formula & space group & system & method & remark & surface energy [J/m2] \\
\hline
YNiAl3 (001) surface & Pnma & slab thickness = 10.6 Å & DFT-r2SCAN & - & 1.81 \\
LaCu2GaGe (100) surface & P4/nmm & slab thickness = 4.2 Å & r²SCAN+SOC & doubtful: it includes the strain energy of another functional's geometry & 1.34 \\